According to PBEsol, CoRhBe2 (Fm-3m) has a magnetic moment per atom of 0.1 μB per atom.
At the r²SCAN+rVV10 level, Ir3SeBr7 (P3m1) shows a ρ of 7.31 g/cm^3, an energy above the convex hull of competing phases of 27 meV atom⁻¹ and a cohesion energy of 3.62 eV atom⁻¹.